{"formula": "Sb3AsO6", "sg": "R-3m, rhombohedral", "xc": "PBE", "net spin moment [μB/atom]": 0.00}
{"formula": "Ta2BSe2", "sg": "P63/mmc, hexagonal", "xc": "r2SCAN+rVV10", "net spin moment [μB/atom]": 0.00}
{"formula": "BaHgCrF4", "sg": "Cccm, orthorhombic", "xc": "r2SCAN+U", "net spin moment [μB/atom]": 0.00}
{"formula": "SrPt2", "sg": "Fd-3m", "xc": "r2SCAN", "net spin moment [μB/atom]": 0.00}
{"formula": "BaNbO2N", "sg": "Pmc21, orthorhombic", "xc": "r2SCAN+rVV10", "net spin moment [μB/atom]": 0.00}
{"formula": "KCr(CO3)2", "sg": "R-3", "xc": "r2SCAN+U", "remark": "the magnetic order is undecided", "net spin moment [μB/atom]": 0.30}
{"formula": "PdNb2S5", "sg": "C2/m", "xc": "r2SCAN+rVV10", "net spin moment [μB/atom]": 0.00}
{"formula": "Rb2CuTaS4", "sg": "Fddd, orthorhombic", "xc": "HSE06", "net spin moment [μB/atom]": 0.00}
{"formula": "RbNaCr2O4", "sg": "R-3m, rhombohedral", "xc": "r2SCAN+U", "net spin moment [μB/atom]": 0.00}
{"formula": "NiMn2O5", "sg": "P-1, triclinic", "xc": "PBE", "net spin moment [μB/atom]": 0.12}
{"formula": "CsCoFeTe3", "sg": "Ama2", "xc": "r2SCAN+rVV10", "net spin moment [μB/atom]": 0.00}
{"formula": "VN2", "sg": "I4/mcm", "xc": "r2SCAN", "net spin moment [μB/atom]": 0.00}
{"formula": "BaMnO3", "sg": "P63cm", "xc": "r2SCAN+U", "net spin moment [μB/atom]": 0.00}
{"formula": "Re6Co6As", "sg": "R-3m", "xc": "r2SCAN", "net spin moment [μB/atom]": 0.63}
{"formula": "AgIrF6", "sg": "P42/mcm, tetragonal", "xc": "r2SCAN", "net spin moment [μB/atom]": 0.00}
{"formula": "UNi2Si2", "sg": "I4/mmm, tetragonal", "xc": "PBE", "net spin moment [μB/atom]": 0.00}